bare Cu(111), reaction Ru(tmm)(CO)3 → Ru(CO)3* + tmm* (Ru(tmm)(CO)3 = tricarbonyl(trimethylenemethane)ruthenium) at a full inhibitor layer of butyltrihydroxysilane (bound by Si(nBu)(OH)3 → SiC4H11O3* + ½ H2; 5.4 per nm²), less one molecule per cell,, 1.48 nm² cell, gas at 10 Pa; transition-state theory on r2SCAN+rVV10 (remark: not checked against measurements; a lower path may exist; a surface atom is drawn up, over an unknown barrier; from a constrained structure, not a true saddle; its electronic state is in doubt; the final products' energy is unknown; the inhibitors move aside, over an unknown barrier; the reference layer relaxed to a lower form; with estimated vibrations); common logarithm of the net per-site reaction rate in s⁻¹ at 150 °C, competition from other reactions ignored: -44.8; common logarithm of the net per-site reaction rate in s⁻¹ at 250 °C, competition from other reactions ignored: -36.4; common logarithm of the net per-site reaction rate in s⁻¹ at 350 °C, competition from other reactions ignored: -30.6
bare TiN(100), reaction Mo(CO)6 → Mo(CO)5* + CO* at a full inhibitor layer of trichloro(propyl)silane (bound by Si(nPr)Cl3 → SiC3H7Cl2* + Cl*; 1.7 per nm²), less one molecule per cell,, 1.78 nm² cell, gas at 10 Pa; transition-state theory on r2SCAN+rVV10 (remark: not checked against measurements; its electronic state is in doubt; with estimated vibrations); k_B T² d ln k/dT for the reaction from the adsorbed state at 250 °C: 0.86 eV; log10(ν / s⁻¹) of the reaction out of the adsorbed state at 250 °C: 13.1; log k (base 10, k in s⁻¹) for the surface reaction from the adsorbed state at 250 °C: 4.8; log10(k_rev/s⁻¹) at 250 °C: 11.6; log10 of the forward turnover frequency in s⁻¹ at 250 °C, neglecting the reverse reaction: 2.7
clean molybdenum (110) surface, reaction MoO2Cl2 → MoOCl2* + O* at a full inhibitor layer of butanethiol (bound by BuSH → C4H9S* + ½ H2; 5.9 per nm²), less one molecule per cell,, in-plane cell area 1.54 nm²; r2SCAN+rVV10 (remark: not checked against measurements); energy of the adsorbed products relative to the separated reactants: -4.15 eV
clean tungsten (110) surface, H2O adsorbed on a full inhibitor layer of 1,3-dimethylimidazol-2-ylidene (bound by IMe → C5H7N2* + ½ H2; 3.4 per nm²), in-plane cell area 1.48 nm²; r2SCAN+rVV10; closest H···H contact between the adsorbed molecule and the surface: 1.91 Å; net Bader charge on the adsorbed molecule: -0.06 e
amorphous MoO3 with 4.1 × 10¹⁴ OH/cm² (model of Mo native oxide), H2 adsorbed on a full inhibitor layer of butylphosphonic acid (bound by BuPO3H2 + OH* → PC4H10O3* + H2O; 3.4 per nm²), in-plane cell area 1.46 nm²; r2SCAN+rVV10 (remark: this method missed its lab check on layers' densities and losses; one patch of a glass that a learned potential made; the reference surface relaxed to a lower form); molecular E_ads, negative for exothermic adsorption: -0.07 eV
amorphous SiO2 with 4.1 OH/nm², reaction [C2F3O2]* + HfCp(NMe2)3 → NMe2* + [C2F3O2]Hf(C5H5)(NMe2)2 (HfCp(NMe2)3 = (cyclopentadienyl)tris(dimethylamido)hafnium) at a full inhibitor layer of CF3COOH (bound by CF3COOH + OH* → C2O2F3* + H2O; 3.4 per nm²), less one molecule per cell,, 1.45 nm² supercell, gas pressure 10 Pa; transition-state theory on r2SCAN+rVV10 (remark: not checked against measurements; one patch of a glass that a learned potential made; the slab has a lower form; with estimated vibrations); log10(ν / s⁻¹) of the reaction out of the adsorbed state at 250 °C: 11.6; log k (base 10, k in s⁻¹) for the surface reaction from the adsorbed state at 250 °C: -3.0
clean ruthenium (0001) surface, H2O adsorbed on a full inhibitor layer of benzenethiol (bound by PhSH → C6H5S* + ½ H2; 1.9 per nm²), in-plane cell area 1.57 nm²; transition-state theory on optB88-vdW//r2SCAN+rVV10 (remark: r2SCAN+rVV10 missed its lab check on layers' densities and losses); Arrhenius activation energy E_a,des for desorption of the intact molecule, T = 250 °C: 0.26 eV; log10 of the rate coefficient for molecular desorption in s⁻¹ at 150 °C: 11.3; log10 of the rate coefficient for molecular desorption in s⁻¹ at 250 °C: 11.9; log10 of the rate coefficient for molecular desorption in s⁻¹ at 350 °C: 12.3; log10 of the rate coefficient for molecular desorption in s⁻¹ at 450 °C: 12.5
amorphous HfO2 with 6.7 OH/nm², tetrakis(dimethylamido)hafnium adsorbed on a full inhibitor layer of 1-hexyne (bound by BuCCH + OH* → C6H9* + H2O; 5.0 per nm²), less one molecule per cell,, 1.19 nm² supercell, gas pressure 10 Pa; transition-state theory on optB88-vdW//r2SCAN+rVV10 (remark: not checked against measurements; one patch of a glass that a learned potential made; with estimated vibrations); log₁₀ of the equilibrium fractional surface coverage of the undissociated molecule at 250 °C, reactions excluded: -5.1